Computed values

a-InGaZnO4 (6.9 OH/nm²), band of the O-H stretch of hydrogen-bonded OH bonded to Ga and In (one mode per cell) at the reacting site before the step O-H* + O-AlMe2* → (O)2AlMe* + CH4 (earlier: AlMe3 monomer binds at O-H and loses Me as CH4), lateral cell size 1.2 nm² by r2SCAN+rVV10 (remark: one small patch, and a learned potential made the glass; noisy force constants) → interatomic force constant along the bond axis, from the Cartesian Hessian 41.6 eV/Å²
indium zinc oxide (amorphous, 5 In per 1 Zn), Zn atom (bonded to 3 O; to 4 O without the defect; 2.51 Å from the defect) at interstitial H (charge -1; as a hydroxyl; nearest metals Zn at 2.4 Å, Zn at 2.4 Å, Zn at 2.5 Å, In at 2.5 Å and In at 3.1 Å) by HSE06 on r2SCAN geometries (remark: such values missed their lab check; a learned potential made the glass; metals trap two of the electrons, and in HSE06 such forms are almost never as stable as charge +1; includes a lasting rearrangement of the glass; the sign means little, as η is near 1) → ⁶⁷Zn quadrupole coupling C_Q (eQV_zz/h) 14.9 MHz
reaction cyclo[C(CC)CHCHCHCH]* → CHCHCHCHCCC* on Mo(110) precovered with 10.7 O per nm², simulation cell of 1.12 nm² in the surface plane by RPBE//rev-vdW-DF2 (remark: the layer has a lower arrangement that the search missed; the barrier may be far too high, as the path may not begin at the reactant's lowest pose; the layer rearranges into a higher form than its reference, and a lower one may exist) → ΔE_TS relative to the clean surface (gas-phase reference for both) 3.57 eV
amorphous In-Ga-Zn oxide (In:Ga:Zn = 1:3:2), Ga atom (bonded to 4 O; 3.93 Å from the defect) at an O vacancy holding one H (charge -1; as H on metal; the missing O was bonded to 2 Ga and 1 Zn; nearest metals Ga at 1.5 Å, Ga at 1.6 Å, Zn at 2.0 Å, Ga at 3.5 Å and Zn at 3.5 Å) by LAK on r2SCAN geometries (remark: such values missed their lab check; a learned potential made the glass; metals trap two of the electrons, and in HSE06 such forms are almost never as stable as charge +1) → gallium-71 quadrupolar coupling C_Q 21.1 MHz
indium gallium oxide (amorphous, 1 In per 1 Ga), In atom (with a share of the trapped electrons; neighbours O at 2.14, 2.22, 2.23, 2.25 and 2.42 Å; nearest metal Ga at 2.64 Å; 2.36 Å from the defect) at an O vacancy holding one H (charge -1; as H on metal; the missing O was bonded to 3 In and 1 Ga; nearest metals Ga at 1.5 Å, In at 2.4 Å, In at 2.4 Å, In at 2.5 Å and Ga at 3.6 Å) by r²SCAN (remark: not checked against measurements; a learned potential made the glass; it may ionize in a larger cell; metals trap two of the electrons, and in HSE06 such forms are almost never as stable as charge +1; without the cell's charged background, about 0.2 eV higher per unit of positive charge; with the core hole its sign may differ) → initial-state In 1s core-level binding energy shift relative to the In average in the defect-free film 0.03 eV, In 1s binding energy shift without final-state effects, relative to the same atom in the absence of the defect -0.20 eV
GaAs(110) with OH and H coadsorbed one per site on all first-layer Ga and As atoms respectively, band of the O-H stretch of OH bonded to Ga (5 modes per cell) at the reacting site before the step O-H* + MoO2Cl2 → O-MoO2Cl* + HCl, lateral cell size 1.4 nm² by rev-vdW-DF2 → mean bond length ⟨r⟩ of the stretching bonds 0.974 Å
zinc-blende gallium phosphide, Br diffusing interstitially, path: the lowest for long-range travel, charge +1 by GGA-PBEsol (remark: not checked against measurements) → lowest principal value of the elastic dipole difference, saddle point minus orientation-averaged ground state (positive = expansive) -0.9 eV, ΔP_2 (ΔP_1 ≤ ΔP_2 ≤ ΔP_3), principal values of the saddle-point elastic dipole minus the orientation-averaged ground-state dipole, positive = expansive -0.1 eV, highest principal value of the activation elastic dipole tensor (saddle point minus orientation-averaged ground state, positive for expansion) 7.7 eV
amorphous In-Zn oxide (In:Zn = 1:3), Zn atom (bonded to 4 O at 1.96 to 2.08 Å) (the lower in coupling of 2 such), defect-free, quenched sample 5 by r²SCAN (remark: such values missed their lab check; a learned potential made the glass) → ⁶⁷Zn quadrupole coupling C_Q (eQV_zz/h) 17.9 MHz, electric-field-gradient (EFG) asymmetry η 0.58